Calculated properties

r2SCAN predicts that I trapped at a vacancy in Pd (space group Fm-3m) (I next to 12 Pd) (remark: not checked against measurements; run without spin, though r2SCAN would give the crystal moments; the small cell strains the interstitial, raising its energy) has a binding energy of interstitial iodine to the vacancy excluding ZPE (positive for attraction) of 4.81 eV and a binding energy E_b between the vacancy and the I interstitial (zero-point vibrations included, positive if binding is favourable) of 4.83 eV.
r2SCAN+rVV10 on rescaled r2SCAN geometries gives I trapped at a vacancy of Al in TiAl3 (space group I4/mmm) (the lowest of the inequivalent Al sites, I next to 4 Ti and 8 Al) (remark: not checked against measurements; the lowest interstitial has a host atom off its site, which may take a high barrier to reach; a lower, broken-up form of the interstitial isn't counted; includes the vacancy's move to another kind of site) a binding energy of interstitial iodine to the vacancy excluding ZPE (positive for attraction) of 5.54 eV and an E_b(I–vacancy) for interstitial I (positive = bound, incl. r²SCAN ZPE) of 5.54 eV.